First-principles data

With HSE06, we obtain for BaIn2P2 in R-3m a calculated least direct gap of 0.70 eV and a calculated band gap with spin-orbit coupling of 0.70 eV.